r2SCAN+rVV10 gives Ir2ZnTe4 (Fd-3m, cubic) (remark: without LO-TO splitting) a highest phonon wavenumber at q = 0 (without LO–TO splitting) of 209 1/cm.
r2SCAN gives V3AlC2 (P63/mmc) (remark: without LO-TO splitting) a highest phonon wavenumber at q = 0 (without LO–TO splitting) of 705 1/cm.
r2SCAN predicts that Mg2CaSrF8 (I-4, tetragonal) (remark: without LO-TO splitting) has a highest phonon wavenumber at q = 0 (without LO–TO splitting) of 521 1/cm.
r2SCAN gives KSbO3-type Ru3Bi3O11 (remark: without LO-TO splitting) a highest phonon wavenumber at q = 0 (without LO–TO splitting) of 686 1/cm.
r2SCAN gives YSb3O9 (Cmcm, orthorhombic) (remark: without LO-TO splitting) a highest phonon wavenumber at q = 0 (without LO–TO splitting) of 929 1/cm.
r2SCAN predicts that BaGeO3 (P-62m, hexagonal) (remark: without LO-TO splitting) has a highest phonon wavenumber at q = 0 (without LO–TO splitting) of 848 1/cm.
r2SCAN gives V2SrO6 (P-31m, trigonal) (remark: has imaginary modes; without LO-TO splitting) a highest phonon wavenumber at q = 0 (without LO–TO splitting) of 750 1/cm.
r2SCAN gives ZrSc4N4 (I4/m, tetragonal) (remark: without LO-TO splitting) a highest phonon wavenumber at q = 0 (without LO–TO splitting) of 541 1/cm.